1. Li$_2$VNbO$_6$ in R3: WC hole eff. mass (directional harmonic avg.) 2.486 m_0
2. ScTaO$_4$ in I$\bar{4}$m2: DFT-PBEsol hole eff. mass (directional harmonic avg.) 1.754 m_0
3. ZnTlGaO4 in R3m, at 4.5 GPa: WC (remark: doubtful) hole eff. mass (directional harmonic avg.) 1.880 m_0
4. ordered Mg$_{0.4}$Cd$_{0.2}$Hg$_{0.4}$Te in I$\bar{4}$m2, -3% biaxial strain in the (110) plane: DFT (LDA) hole eff. mass (directional harmonic avg.) 0.136 m_0, strain energy 7.825 meV per atom, half-trace of the in-plane stress tensor (compression negative) -1.276 GPa
5. Sb$_2$O$_5$ in P2$_1$/c: DFT-r2SCAN (remark: doubtful) hole eff. mass (directional harmonic avg.) 1.233 m_0
6. InAlO$_3$ in P6$_3$/mmc, at 4.5 GPa: PBE+D3 hole eff. mass (directional harmonic avg.) 1.436 m_0
7. ordered BeI$_{1.25}$Br$_{0.75}$ in P1, -0.5% biaxial strain in the (001) plane: GLLB-SC (remark: doubtful) hole eff. mass (directional harmonic avg.) 2.919 m_0
8. ordered AlP$_{0.25}$As$_{0.75}$ in Pmm2, -0.8% biaxial strain in the (001) plane: DFT-r2SCAN (remark: doubtful) hole eff. mass (directional harmonic avg.) 0.294 m_0
9. ordered GeS$_{0.25}$Se$_{0.75}$ in Pm, at 3 GPa: rev-vdW-DF2 (remark: doubtful) hole eff. mass (directional harmonic avg.) 0.357 m_0
10. GeSiN2O in Cm, -1% biaxial strain in the (001) plane: DFT-PBEsol (remark: doubtful) hole eff. mass (directional harmonic avg.) 3.123 m_0
11. PbO, two-dimensional (2D) nanosheet, +1% biaxial strain in its plane: DFT-PBEsol hole eff. mass (directional harmonic avg.) 1.460 m_0, strain energy 0.705 meV per atom, average in-plane stress (tensile positive) 0.531 N/m
12. ordered SrTi$_{0.5}$Zr$_{0.5}$O$_3$ in P4/mmm, on the lattice of Sr2HfZrO6: DFT-PBEsol (remark: doubtful) hole eff. mass (directional harmonic avg.) 1.488 m_0
13. ordered Ga$_{0.5}$Al$_{0.5}$P in Cm, +2.4% uniaxial strain along [010], other dimensions held: DFT-r2SCAN hole eff. mass (directional harmonic avg.) 0.372 m_0, strain energy 6.110 meV per atom, uniaxial stress (tension positive) 3.907 GPa
14. Al$_6$P$_5$As in P$\bar{4}$m2: DFT-PBEsol hole eff. mass (directional harmonic avg.) 0.334 m_0
15. WSSe in P-6m2, -1% biaxial strain in the (0001) plane: PBE+D3(BJ) hole eff. mass (directional harmonic avg.) 0.753 m_0, strain energy 3.398 meV per atom, half-trace of the in-plane stress tensor (compression negative) -2.797 GPa
16. AuReO$_4$ in I4$_1$/a: DFT (LDA) hole eff. mass (directional harmonic avg.) 1.525 m_0